Compound	Space group	System	Theory	Remark	Result
Sc4ZrFe5	P4/mmm	at 4 GPa	PBEsol	-	volume 14.3 Å³ per atom
MnN	I4/mmm	+1% biaxial strain in the (001) plane	PBEsol	-	volume 8.7 Å³ per atom
Zn2CdHg2Se2Te3	P1	Cm order with 46% unlike pairs	PET-OMAD-S (machine-learned potential)	-	relative energy vs. the Cm ordering with 54% heteroatomic pairs 1.221 meV per atom
MgCdHg2Se4	P3m1	-2% biaxial strain in the (0001) plane	PBEsol	-	volume 27.5 Å³ per atom
Pb4Sn2Se5Te	P3m1	at 8 GPa	r2SCAN	-	volume 26.1 Å³ per atom
NpAsTe	P4/nmm	-	r2SCAN+SOC	-	computed band-gap energy 0.00 eV
CsCaSbCl6	P312	-0.5% biaxial strain in the (0001) plane	HSE06	-	perpendicular strain ε⊥ along the (0001) normal 0.689 %
NbNi2Rh3Al2	P3m1	-	PET-OMat-S (machine-learned potential)	-	GH 52.42 GPa; polycrystalline Young's modulus (Hill) 143.4 GPa; elastic constant C11 272.7 GPa; elastic constant C12 174.2 GPa; elastic constant C13 113.0 GPa; elastic constant C33 292.1 GPa
BaYMn4P4	P4/mmm	at 3 GPa	r2SCAN+rVV10	-	DOS near EF (about ±0.2 eV) 0.382 states/eV per atom; spin polarization P close to the Fermi level -8.96 %; maximum spin magnetic moment on a single atom 2.090 Bohr magnetons
ScICl	P1	+1.5% biaxial strain in the (001) plane, other dimensions held	r2SCAN+D3(BJ)	doubtful: the average over energy may be far from the value at the Fermi level itself, and can even change the other way	DOS near EF (about ±0.4 eV) 0.580 states/eV per atom
Ba6Se4S	C2/m	-2% biaxial strain in the (100) plane	r2SCAN	-	length of lattice vector a 8.202 Å; b-axis lattice constant 13.69 Å; c lattice constant 7.936 Å; volumetric mass density 4.621 g/cm^3; mean nearest-neighbour (NN) spacing 3.239 Å; shortest S–X distance (X in the first shell) 3.207 Å
gamma-germanium telluride	-	at 1 GPa	rev-vdW-DF2	-	median optical transition energy 1.184 eV
BaSrLaNbO6	Cm	-	SevenNet-0 (machine-learned potential)	-	volume 16.1 Å³ per atom
Y2CoNi4Ge3	P-4m2	-	PBEsol	doubtful	net magnetic moment μ 0.21 μB per atom
Sr4In2Zn6Sn3Ge5	Fmm2	+0.75% biaxial strain in the (001) plane	r2SCAN+rVV10	-	volume 23.0 Å³ per atom
Ba2IrHgN	P4/mmm	-	PBEsol	-	formation energy from the elements -0.61 eV per atom
PbCuTiH6	F-43m	-	r2SCAN	-	net magnetic moment μ 0.09 μB per atom
Ag2FeCuBi2O8	P-4	-	PBEsol	-	formation energy from the elements -0.61 eV per atom
As4N6O	Pnnm	-	HSE06	-	computed lowest direct band-gap energy E_dir 4.136 eV
MnCuZn6	P4/mmm	+3% biaxial strain in the (001) plane	PBEsol	-	DOS near EF (about ±0.2 eV) 0.329 states/eV per atom; spin polarization P close to the Fermi level -19.09 %; maximum spin magnetic moment on a single atom 2.992 Bohr magnetons; E_strained − E_unstrained 5.816 meV per atom; mean in-plane stress σ∥ (positive = tensile) 2.212 GPa
PtPdSi2	R3m	-	r2SCAN	-	computed band-gap energy 0.00 eV
Cd2InTaO6	R3	on the lattice of Mn2InTaO6	HSE06	-	computed lowest direct band-gap energy E_dir 4.112 eV
Cu5O8	F-43m	-	r2SCAN+rVV10	doubtful	DOS near EF (about ±0.4 eV) 0.492 states/eV per atom; spin polarization P close to the Fermi level 88.16 %; maximum spin magnetic moment on a single atom 0.739 Bohr magnetons
BaCu2FeS4	I-42m	-	PBEsol	-	net magnetic moment μ 0.49 μB per atom